First-principles data

Ti2AlN (space group P6_3/mmc, hexagonal), Pt interstitial migration; r²SCAN; net atomic charge of Pt from Bader analysis, lowest-energy state: -3.61 e; magnetic moment of the platinum atom in the minimum-energy configuration: 0 μ_B; defect relaxation volume in the ground state: 15.7 Å³; shortest Pt-Al distance in the lowest-energy state: 2.27 Å; shortest Pt-Ti distance in the lowest-energy state: 2.81 Å
pristine platinum (111) substrate, surface Pt atom (bonded to 9 Pt, and to I of the adsorbate; level with the adsorbate-free surface's top heavy atom; one of 6 alike) beside reacted SiH2I2 (split into SiH (on Pt), H (on Pt) and 2 × I (on Pt)), at a coverage of 0.94/nm²; r2SCAN on r2SCAN+rVV10 geometries (remark: other products may be lower); ground-state Bader charge of Pt: -0.05 e; Bader charge on core-ionised Pt, counting the hole's positive charge: 0.01 e; highest minus lowest initial-state Pt 4f7/2 core-level shift (CLS) among like atoms: 0.11 eV
IrAl (space group Pm-3m), Pt migration by the vacancy mechanism, on Al's site, paired with a vacancy of Al; r²SCAN; net atomic charge of Pt from Bader analysis, lowest-energy state: -0.54 e; magnetic moment of the platinum atom in the minimum-energy configuration: 0 μ_B; defect relaxation volume in the ground state: -2.5 Å³; shortest Pt-Ir distance in the lowest-energy state: 2.67 Å; shortest Pt-Al distance in the lowest-energy state: 2.92 Å
Nb2N (space group P-31m), Pt on N's site, the lowest of the inequivalent sites; r²SCAN; net Bader charge of platinum: -1.77 e; atomic magnetic moment of platinum: 0 μ_B; defect relaxation volume: 19.7 Å³; closest Pt-Nb contact: 2.37 Å; closest Pt-N contact: 2.95 Å
PtCoO2 (space group R-3m, rhombohedral), delafossite structure; r²SCAN; Bader atomic charge on Pt, site with 2 O neighbours: 0.48 e; net Bader charge of O on the site with 3 Co and 1 Pt nearest neighbors: -0.97 e; Bader atomic charge on Co, site with 6 O neighbours: 1.46 e
RhAl (space group Pm-3m), Pt migration by the vacancy mechanism, on Rh's site, paired with a vacancy of Rh; r²SCAN; net atomic charge of Pt from Bader analysis, lowest-energy state: -2.83 e; magnetic moment of the platinum atom in the minimum-energy configuration: 0 μ_B; defect relaxation volume in the ground state: -2.0 Å³; shortest Pt-Al distance in the lowest-energy state: 2.59 Å; shortest Pt-Rh distance in the lowest-energy state: 2.97 Å